Calculated properties

DFT-LDA run on B2MgN6Zn5 (I4/mmm, tetragonal) (remark: doubtful: it includes the strain energy of another functional's geometry) finished: energy of mixing ΔE_mix (reference states: Mg3BN3 and Zn3BN3, both in space group P4/mmm) = -17.99 meV per atom